Simulation summary

Si(110) with H termination away from the reaction site, reaction SiH2Cl2(g) → SiH2Cl* + Cl* (dissociative adsorption) at two top atoms that surface each other across a trough (bare Si and bare Si), 1.25 nm² cell; r²SCAN+rVV10; d_Si-Si (new bond, final state): 2.37 angstrom; d(Cl-Si) of the new bond, product: 2.10 angstrom
otherwise H-covered 4H-SiC(0001) with bilayer steps, reaction SiH3* + H* → SiH2* + H2(g) (elimination from an adsorbed fragment; the group's H leaves with the other site's H, and its Si atom bonds to that site) at an atom of a step's edge and the lower terrace's nearest (C-SiH3 and Si-H), 2.62 nm² cell; r²SCAN+rVV10; d_Si-Si (new bond, final state): 2.50 angstrom
H-terminated Si(001)-(2×1) apart from the reaction site, with one Ge atom in the nearest equivalent top-layer site not bonded to the reaction site, reaction Si2H6(g) → SiH3* + SiH3* (dissociative adsorption) at the two atoms of one dimer (bare Si and bare Si), 2.36 nm² cell; r²SCAN+rVV10; d_Si–Si in the final state (FS), shorter of two bonds formed: 2.34 angstrom; newly formed Si–Si bond length in the product (longer of two): 2.34 angstrom